Calculated properties

crystal & space group & case & theory & remark & DOS near E$_{F}$ (about ±0.4 eV) [states/eV per atom] \\
\hline
TaMoS3Se & P3m1 & Sb substituting for Mo, 1 in 4 & PBE+D3(BJ) & - & 0.458 \\
MoNbS$_{2}$Se$_{2}$ & P$\bar{6}$m2 & neutral Se monovacancy (V$_{\mathrm{Se}}$), 24-atom cell & DFT (LDA) & doubtful & 0.471 \\
CsCl-type CoGa & - & - & DFT-r2SCAN & - & 0.500 \\
fcc iridium & Fm$\bar{3}$m & - & WC & - & 0.917 \\
Ag$_{7}$Li & Fm$\bar{3}$m & In atom occupying an Ag lattice site (In$_{\mathrm{Ag}}$) (next to 12 Ag), 14.3% In & vdW-DF-cx & doubtful & 0.232 \\
NiAl (nickel monoaluminide) & R$\bar{3}$m & - & rSCAN & - & 0.414 \\
TiSe$_{2}$ (titanium(IV) selenide) & - & Bi atom occupying a Ti lattice site (Bi$_{\mathrm{Ti}}$) in a sheet, 25% Bi & r²SCAN+rVV10 & doubtful & 0.331 \\
ordered Hf$_{0.4}$Zr$_{0.6}$N & C2/m & - & DFT-PBE & - & 0.315 \\